Calculated properties

r²SCAN gives In2SiO (I-42d, No. 122) a density of 5.338 g/cm³, a mean distance to the nearest neighbour of 2.337 Å, a lattice constant a of 5.444 Å, a lattice constant c of 11.49 Å and a mean distance from the In site to its 2 nearest neighbours of 2.262 Å.

LDA+SOC gives Ti5Se4 (I4/m) (at 5 GPa) a density of states within about 0.2 eV of the Fermi level of 0.705 states/eV per atom.

PET-OMat-S+D3(BJ) (machine-learned potential) gives LiHg2GaSe4 (I-4, No. 82) a shear modulus (Hill average) of 14.53 GPa, a Young's modulus (Hill average) of 39.14 GPa, an elastic constant C11 of 54.70 GPa, an elastic constant C12 of 39.19 GPa, an elastic constant C13 of 35.74 GPa and an elastic constant C33 of 53.53 GPa.

r²SCAN+D3(BJ) predicts that epsilon-tellurium tetraiodide has a volume of 42.7 Å³/atom.

HSE06 gives Ga5Te6 (C2/m, No. 12) a volume of 26.1 Å³/atom.

r²SCAN gives ordered Zr0.25Ti0.75O2 (Pm, No. 6) a lattice constant a of 4.951 Å, a lattice constant b of 3.050 Å, a lattice constant c of 9.621 Å, a density of 4.148 g/cm³, a mean distance to the nearest neighbour of 1.938 Å and a β of the conventional cell of 91.20 °.

PBEsol gives BaIn2SnO6 (R-3, No. 148) (with the lattice vectors of SrIn2SnO6) (remark: doubtful) a hole mass (harmonic mean over directions) of 1.840 m_e.

HISS+SOC predicts that BiInTe3 (R3m) (on the lattice of BiAsTe3) has a calculated band gap of 0.00 eV.

PET-OMat-S (machine-learned potential) predicts that Mn2Fe3Co2 (I4mm, No. 107) (remark: without LO-TO splitting) has a highest zone-center phonon frequency of 279 cm-1.

MACE-MPA-0 (machine-learned potential) predicts that Ta4Co (I4/m, No. 87) has a volume of 16.6 Å³/atom.

r²SCAN predicts that Zr5Al3 (I4/mcm, No. 140) (-0.75% [001] uniaxial strain) (remark: doubtful: the average over energy may be far from the value at the Fermi level itself, and can even change the other way) has a density of states within about 0.4 eV of the Fermi level of 1.027 states/eV per atom.

mBJ gives Y2ScInO6 (R-3, No. 148) a mean electron effective mass of 1.52 m_e.

mBEEF gives InRuGa (Cmcm, No. 63) (remark: doubtful: the average over energy may be far from the value at the Fermi level itself, and can even change the other way) a density of states within about 0.2 eV of the Fermi level of 0.278 states/eV per atom.

r²SCAN gives iridium(III) iodide (C2/m, No. 12) a calculated smallest direct gap of 1.468 eV.

LDA gives RhPdAs (P4/nmm, No. 129) a density of states within about 0.2 eV of the Fermi level of 0.143 states/eV per atom.

vdW-DF-cx gives ordered Hf1.5Ti2.5Zn (Amm2, No. 38) (remark: doubtful: it includes the strain energy of another functional's geometry) a formation energy of -0.06 eV/atom.